CuMg2InSe4 [Pmn21, orthorhombic] | r2SCAN+rVV10 | total magnetic moment per atom 0.00 μ_B/atom
Nd4Cu2O7 [C2/m, monoclinic] | r2SCAN+U+rVV10 (remark: 4f moments left out) | total magnetic moment per atom 0.00 μ_B/atom